DFT results

1. amorphous InGaZnO4 (cooled at 270 K/ps), In atom (with a share of the trapped electrons; neighbours O at 2.08, 2.13 and 2.29 Å; nearest metal In at 3.08 Å; 1.74 Å from the defect) at an O vacancy (charge 0; the missing O was bonded to 2 In and 1 Ga; nearest metals In at 1.7 Å, In at 2.1 Å, Ga at 2.4 Å, Ga at 3.1 Å and Ga at 3.4 Å): r²SCAN (remark: not checked against measurements; a learned potential made the glass; the structure isn't a minimum in HSE06; with the core hole its sign may differ) initial-state In 1s binding-energy shift (relative to its element's mean in the defect-free film) -0.03 eV, initial-state In 1s binding-energy shift (relative to the same atom without the defect) -0.08 eV